zinc-blende InAs (F-43m), N on As's site, neutral
functional: PBEsol (partly with r²SCAN force constants) + T-matrix
remark: not checked against measurements; the host's gap nearly or wholly closes in this functional
phonon-scattering resonance frequency f_res: 2.4 THz

gas-phase dissociative ionization e⁻ + Ti(OEt)2 → Ti(OEt)⁺ + OEt + 2 e⁻
functional: ωB97M-V//ωB97X-D3(BJ)
remark: not checked against measurements; a structure keeps a stray imaginary mode
0 K thermochemical threshold energy: 10.82 eV

boron-doped zinc blende GaN, 16.7 at.% on the cation sublattice, cell and ions relaxed to zero stress, single Ga₄₀B₈N₄₈ SQS cell
functional: r²SCAN+rVV10
average effective coordination number of Ga: 4.0
average bond length l_av of Ga: 1.932 Å
average effective coordination number of B: 3.8
average bond length l_av of B: 1.644 Å
average effective coordination number of N: 3.5
average bond length l_av of N: 1.842 Å

freestanding (100)-oriented tetragonal HfO₂ (P42/nmc) thin film with a thickness of 8 cation layers, indexing cell 3.6 Å × 3.6 Å × 5.2 Å, NH₃ uptake of 3 per 37 Å² per side
functional: r²SCAN+rVV10
remark: not checked against measurements; some molecules are loosely bound and turn easily; sensitive to the arrangement of H
ECN of cation layer 7 from the higher-vacuum-level face: 7.1
ECN of cation layer 8 from the higher-vacuum-level face: 6.3

gallium(III) arsenide (GaAs), O_As defect, 1×10²⁰ cm⁻³ neutral defects, each with 1 unpaired electron and oxygen relaxed off-center
functional: HSE06 (partly with r²SCAN force constants) + T-matrix and Boltzmann transport
remark: the same calculation in r2SCAN missed its lab check; leaves out scattering by the defect's spin or reorientation
drop in κ_lat at T = 300 K: 52 %
thermal resistivity increment ΔW (300 K): 24 m K/kW

bcc Mo Σ5 (210)[001] symmetrical tilt grain boundary containing Sn, 1.13 at/nm² of solute
functional: RPBE
remark: the same calculation in r2SCAN missed its lab check
energy change on moving the solute from its most stable bulk Mo site to the most stable segregation site (negative if bound): -0.88 eV

SiN adsorbed on the Al-terminated (110) surface of γ-TiAl
functional: r²SCAN+rVV10//rev-vdW-DF2
remark: the same calculation in rev-vdW-DF2 missed its lab check; the slab's lower magnetic state isn't used
energy of formation from NH₃(g), SiH₄(g) and H₂(g): -1.24 eV

Mo/N-terminated β-Mo₂N(001) with adsorbed Mo(NH₂)(CO)₃
functional: r²SCAN+rVV10//rev-vdW-DF2
remark: the same calculation in rev-vdW-DF2 missed its lab check
formation energy w.r.t. Mo(s) + CH₄(g) + H₂O(g) + NH₃(g) + H₂(g): 3.13 eV